Within r2SCAN+rVV10, PdPaI6 [C2/m] is found to have a formation energy of -0.79 eV per atom.
Within DFT-r2SCAN, Rb₂Pt(H₂O₂)(CN)₄ [C2/c] is found to have a nearest neighbours (O–H) of 0.99 Å, a nearest neighbours (C–N) of 1.16 Å, a nearest neighbours (Pt–C) of 1.98 Å and a nearest neighbours (Rb–O) of 2.97 Å.
Within r2SCAN+rVV10, K₄HgSb₂ [R3̄m] is found to have an electron density of states mass of 0.28 m_e, an effective density of conduction states at 300 K of 3.7e+18 per cm³, a distance to the next conduction band of 1.31 eV, a hole mass of 3.2 m_e, a hole density of states mass of 9.6 m_e and an effective density of valence states at 300 K of 7.5e+20 per cm³.
Ca2V(HPO4)2(PO4)·H2O [C2/c] was studied in DFT-HSE06, where its theoretical least direct gap equals 3.37 eV.